Computed values

Crystal; Space group; System; Theory; Remark; Result
MnCo5Tl6; Cmmm, no. 65; ε_biax = +1% in the (001) plane; DFT-r2SCAN; doubtful; "strain energy per atom 0.914 meV atom⁻¹; avg. in-plane stress (+ = tension) 0.807 GPa"
VRuCoCd; P4mm; -; DFT-HSE06; -; electronic DOS in a window of about ±0.2 eV centered on the Fermi energy 0.189 states/eV per atom
TiP-type HfAs; -; -; DFT-PBEsol; -; cell volume per atom 19.4 A^3/atom
Sc2TiO5; Cmcm, no. 63; -; DFT-r2SCAN; -; "unit-cell parameter a 3.885 Å; b-axis length 10.28 Å; lattice constant c 10.08 Å; mass per unit volume 3.592 g/cm³; mean NN distance 1.974 Å; shortest Sc–neighbor distance in the first coordination shell 2.039 Å"
Sc4PtNi2Ge; R-3m; -; DFT-r2SCAN; -; "electronic DOS in a window of about ±0.2 eV centered on the Fermi energy 0.636 states/eV per atom; Hill-averaged shear modulus GH 41.03 GPa; Young's modulus E in the Hill approximation 110.4 GPa; single-crystal elastic constant C11 179.2 GPa; single-crystal elastic constant C12 95.96 GPa; single-crystal elastic constant C13 81.75 GPa"
C2H6N10O2; P-1, no. 2; -; r2SCAN+D3(BJ); doubtful; hole effective mass (harmonic mean over directions) 4.908 m_0
MgCd2Zn3S6; P3m1, no. 156; ordered P3m1 structure with 21% unlike-atom pairs; DFT-HSE06; -; cell volume per atom 22.2 A^3/atom
AgHg2GaSe2S2; P1, no. 1; -; B1WC; -; calculated band-gap energy 0.87 eV